At the r2SCAN level, Cr$_3$Mg$_2$N$_5$ (R-3m, rhombohedral) shows a B$_0$ of 226 GPa. As measured, As2O5 (P212121) has a bulk modulus of 78.1 GPa. At the r2SCAN+rVV10 level, arsenic anhydride (C2/c, monoclinic) shows a B$_0$ of 58 GPa. According to r2SCAN+U, Mo$_3$CuCsO$_{10}$ (Pnma, orthorhombic) has a B$_0$ of 52 GPa. At the r2SCAN level, TiCd$_2$GeO$_6$ (P2$_1$/c, monoclinic) shows a B$_0$ of 213 GPa.